formula  symmetry  case  functional  maximum long-time d-shell magnetic moment in the paramagnetic phase [Bohr magnetons]  largest instantaneous d-shell moment m_inst [Bohr magnetons]
Hf2Fe3Sn  P63/mmc  -  PBEsol+DMFT  1.218  2.099
Sn2NiF6  P-3  sheet, 2 layers  PBEsol+DMFT  1.931  1.949